DFT results

* orthorhombic scandium vanadium silicide (ScVSi₂) [Pmn2₁], (100) surface plane, 3.6 Å thick film: PBEsol WF 4.22 eV
* WMoGe2Si2 [P4mm], neutral Si vacancy (next to 5 Ge, 4 Mo and 1 W), 24-atom cell: optB88-vdW electronic density of states near the Fermi level (within about 0.4 eV) 0.369 states/eV per atom
* rhombohedral indium aluminum gallium sulfide (In₂AlGaS₆) [R3], Sn dopant on an In site (site 1 of 2), 1 of 6 replaced: SCAN (remark: doubtful: it includes the strain energy of another functional's geometry) energy of substitution 1.39 eV
* trigonal cadmium zinc selenide (CdZnSe₂) [P3m1], (11-20) surface plane, 4.1 Å thick film: LDA surface energy σ 0.36 J m⁻²
* cubic AuSb₂ (gold diantimonide) [Pa-3], As dopant on a Sb site, 1 of 16 replaced: r2SCAN (remark: doubtful: it includes the strain energy of another functional's geometry) energy of substitution 0.20 eV
* monoclinic Pt₆CoNiGe₄Si₄ [Cm]: PBE average volume per atom 15.2 Å³/atom
* tetragonal sodium zinc phosphide (NaZnP) [P4/nmm], neutral vacant P site, 24-atom simulation cell: HSEsol computed largest spacing between adjacent energy levels near the Fermi level 0.696 eV, computed HOMO-LUMO energy gap ΔE_HL 0.000 eV
* GaAl2N3 [Cm]: PBE lattice parameter along the a axis 11.57 Å, lattice constant b 3.157 Å, c-axis length 7.475 Å
* orthorhombic Ta₃CN₂ [Amm2], (010) surface plane, 18.5 Å thick film: PBEsol electronic density of states near the Fermi level (within about 0.2 eV) 0.348 states/eV per atom
* orthorhombic Fe-Ni compound Fe₂Ni₃ [Immm]: EAM (force field) bulk modulus B_0 147 GPa
* tetragonal hafnium vanadium silicide (HfVSi) [P4/nmm], (100) surface plane, 7.2 Å thick film: PBEsol surface energy σ 2.82 J m⁻²
* rhombohedral Al₂O₃ (aluminum(III) oxide) [R3m], (11-20) surface plane, 6.0 Å thick film: PBEsol VBM depth below vacuum 6.71 eV
* triclinic Sr-Pd-In compound Sr₂Pd₂In [P-1], Ag dopant on an In site, 1 of 6 replaced: r2SCAN electronic density of states near the Fermi level (within about 0.4 eV) 0.440 states/eV per atom
* strontium aluminum silicide (SrAl₂Si₂), thin film exposing the (11-20) face, ca. 8 Å thick, in the ordered crystal's own setting: PBE conduction band minimum below the vacuum level 3.23 eV
* monoclinic WMoS₂Se₂ [Cm], two-dimensional structure, 2-layer: LDA (remark: doubtful) VBM depth below vacuum 5.33 eV
* Mo₄Se₄TeS₃, two-dimensional structure: PBEsol (remark: doubtful) VBM depth below vacuum 5.27 eV
* GeSb₂Se₄, neutral vacant Ge site in a sheet, 28-atom simulation cell: rev-vdW-DF2 z_max − z_min of the atomic positions 10.35 Å, average outward breathing displacement of the defect's nearest neighbours -0.177 Å, displacement d_max of the most displaced host atom 0.237 Å
* hexagonal WSTe [P-6m2], neutral vacant Te site, 24-atom simulation cell, with respect to the elemental phases: LDA (remark: doubtful: it includes the strain energy of another functional's geometry) formation enthalpy 1.97 eV
* tetragonal Ti-Cu-Al compound TiCuAl₄ [I4/mmm], Ge dopant on an Al site, 1 of 16 replaced: PBEsol energy of substitution -0.77 eV
* HfTa3 [Cmmm]: PBE computed band-gap energy 0.00 eV
* monoclinic yttrium scandium tantalum oxide (YScTa₂O₈) [P2], neutral Y self-interstitial, 24-atom simulation cell: PBEsol displacement d_max of the most displaced host atom 0.635 Å
* RuB2-type osmium diboride, Pt dopant on an Os site, 1 of 8 replaced: MACE-MPA-0 (machine-learned potential) energy of substitution 1.21 eV
* Lu2In3N5 [Immm], (001) surface, 8.3 Å film: optB88-vdW (remark: doubtful: it includes the strain energy of another functional's geometry) surface energy σ 1.94 J m⁻²
* SnGeSi4 [Imm2]: LDA computed largest spacing between adjacent energy levels near the Fermi level 0.281 eV, computed HOMO-LUMO energy gap ΔE_HL 0.281 eV